Simulation summary

formula, system, method, remark, result
β-Si₃N₄(0001) with 6.0 OH/nm² and 6.0 NH/nm², "tricarbonyl(cycloheptatriene)molybdenum adsorbed, simulation cell cross-section 1.50 nm²", transition-state theory on optB88-vdW//r2SCAN+rVV10, not checked against measurements; the slab has a lower form, "Arrhenius activation energy of molecular desorption at 250 °C 0.79 eV; log10[k_des,mol (s⁻¹)] at 150 °C 8.7; log10[k_des,mol (s⁻¹)] at 250 °C 10.5; log10[k_des,mol (s⁻¹)] at 350 °C 11.7; log10[k_des,mol (s⁻¹)] at 450 °C 12.5"
wz-GaN alloyed with As at an anion fraction of 2.08%, fully relaxed Ga₄₈N₄₇As supercell, HSE, not checked against measurements, "ε11^S (static, ⊥ c) 9.47; static dielectric constant parallel to c at constant strain, ε∥^S 10.55"